Simulation summary

Crystal, Space group, Theory, Exfoliation energy of the unrelaxed monolayer [meV/Å²], Bulk interlayer spacing [Å], Shortest interatomic distance between layers [Å]
Be2(BO3)(OH)·H2O, P1, r2SCAN+rVV10, 185.5, 5.24, 1.57
KHg2RuBr8 (potassium mercury ruthenium bromide), P-1, r2SCAN+rVV10, 18.6, 5.93, 3.10
Sr6ZnN (strontium zinc nitride), C2/m, r2SCAN+rVV10, 52.8, 6.05, 4.25
SnGeTe3, P21/c, r2SCAN+rVV10, 28.2, 7.62, 3.67
Na2Zn3(SeO3)4·2H2O, C2/c, r2SCAN+rVV10, 41.0, 7.10, 1.73
C12H12NaO12Sm, C222_1, r2SCAN+rVV10, 240.4, 15.22, 1.59